DFT results

With r2SCAN+rVV10, we obtain for the reaction Hf(NMe2)4 → Hf(NMe2)3* + NMe2* (Hf(NMe2)4 = tetrakis(dimethylamido)hafnium) at a full inhibitor layer of butylamine (bound by BuNH2 → C4H10N* + ½ H2; 2.5 per nm²) on clean Ru(0001) (1.57 nm² surface unit cell) (remark: not checked against measurements; from a constrained structure, not a true saddle; the inhibitors move aside, over an unknown barrier) a transition-state energy (relative to the separated reactants) of 1.43 eV, an activation barrier (from the adsorbed state) of 2.43 eV and a shift of the transition-state energy by the inhibitor (inhibited less uninhibited surface, each at its best site) of 4.63 eV.
Calculations on the reaction [C6H5S]* + HfCl4 → Cl* + [C6H5S]HfCl3 at a full inhibitor layer of benzenethiol (bound by PhSH + OH* → C6H5S* + H2O; 4.2 per nm²) on OH-terminated amorphous HfO2 (6.7 OH nm⁻²) (1.19 nm² surface unit cell) with optB88-vdW//r2SCAN+rVV10 (remark: not checked against measurements; one patch of a glass that a learned potential made; other bonds change too) yield a transition-state energy (relative to the separated reactants) of 0.08 eV, an activation barrier (from the adsorbed state) of 0.63 eV and a reaction energy (from the separated reactants to the separated products) of 0.31 eV.